First-principles data

Formula; Symmetry; System; Functional; Result
SrCaAsI; Pmm2, orthorhombic; (001) in-plane biaxial strain of +1%; DFT (r2SCAN); maximum first-shell Ca–neighbour separation r_max 2.800 Å
Ca₃ZnF₈; Cmmm, orthorhombic; -; DFT (PBEsol); maximum first-shell Ca–neighbour separation r_max 2.281 Å
CaCuOS; Pmmm, orthorhombic; external pressure of 5 GPa; DFT (PBE); "maximum first-shell Ca–neighbour separation r_max 2.804 Å; volume change -6.441 %"
Ba₂CaAs₂; Cmc2₁, orthorhombic; -; DFT (PBEsol); maximum first-shell Ca–neighbour separation r_max 2.985 Å
Ca₃Mn₂O₇; Cmcm, orthorhombic; uniaxial [001] strain of -2.4%; DFT (PBE); "maximum first-shell Ca–neighbour separation r_max 2.698 Å; strain averaged over the two transverse directions 0.587 %"
CaMgHfGe2; Cmmm; -; DFT (PBEsol); maximum first-shell Ca–neighbour separation r_max 3.261 Å
Ca5CdO6; Cm; +1.5% uniaxial strain along [100]; DFT (PBEsol); "maximum first-shell Ca–neighbour separation r_max 2.416 Å; strain averaged over the two transverse directions -0.447 %"
anhydrite (calcium sulfate); -; (001) in-plane biaxial strain of -1.6%; DFT (PBEsol); "maximum first-shell Ca–neighbour separation r_max 2.478 Å; perpendicular strain ε⊥ along the (001) normal 0.515 %"
CaTiCd₄Sb₄; P2/m, monoclinic; uniaxial [010] strain of -1.2%; DFT (PBEsol); "maximum first-shell Ca–neighbour separation r_max 3.841 Å; strain averaged over the two transverse directions 0.522 %"
Ca₃CdF₈; Cmmm, orthorhombic; -; DFT (PBE); maximum first-shell Ca–neighbour separation r_max 2.389 Å
BaCaSb₄; Pm, monoclinic; (001) in-plane biaxial strain of -0.8%; DFT (PBE); "maximum first-shell Ca–neighbour separation r_max 3.587 Å; perpendicular strain ε⊥ along the (001) normal 0.808 %"
Ca₂SrTi₃O₉; Amm2, orthorhombic; uniaxial [100] strain of -1.5%; DFT (PBEsol); "maximum first-shell Ca–neighbour separation r_max 2.829 Å; strain averaged over the two transverse directions 0.587 %"
Ca₂In; Pnma, orthorhombic; (001) in-plane biaxial strain of -2%; DFT (PBEsol); "maximum first-shell Ca–neighbour separation r_max 3.814 Å; perpendicular strain ε⊥ along the (001) normal 1.212 %"
BaCaAl₇Ga; P2, monoclinic; (010) in-plane biaxial strain of -1%; DFT (PBE); "maximum first-shell Ca–neighbour separation r_max 3.587 Å; perpendicular strain ε⊥ along the (010) normal 0.845 %"
CaMoO3; Cmcm; -4.5% biaxial strain in the (001) plane; DFT (PBEsol); "maximum first-shell Ca–neighbour separation r_max 2.514 Å; perpendicular strain ε⊥ along the (001) normal 2.206 %"
CaRuO₃ (calcium ruthenium trioxide); Pnma, orthorhombic; uniaxial [100] strain of +1.6%; DFT (PBEsol); "maximum first-shell Ca–neighbour separation r_max 2.639 Å; strain averaged over the two transverse directions -0.640 %"
Sr₂CaTi₃O₉; Cmmm, orthorhombic; uniaxial [010] strain of -2%; DFT (LDA); "maximum first-shell Ca–neighbour separation r_max 2.738 Å; strain averaged over the two transverse directions 0.538 %"
CaCl2-type calcium bromide; -; uniaxial [010] strain of +1%; DFT (PBEsol); "maximum first-shell Ca–neighbour separation r_max 2.895 Å; strain averaged over the two transverse directions -0.409 %"
BaCaAu₂Si₂; Pmm2, orthorhombic; uniaxial [001] strain of -1.5%; DFT (PBEsol); "maximum first-shell Ca–neighbour separation r_max 3.381 Å; strain averaged over the two transverse directions 0.583 %"
Li₂Ca₂SbAs; Pmm2, orthorhombic; uniaxial [100] strain of -2.4%; DFT (PBE); "maximum first-shell Ca–neighbour separation r_max 3.473 Å; strain averaged over the two transverse directions 0.348 %"
K3Ca2SbO6; Fddd; -2.4% uniaxial strain along [010]; DFT (PBEsol); "maximum first-shell Ca–neighbour separation r_max 2.463 Å; strain averaged over the two transverse directions 0.635 %"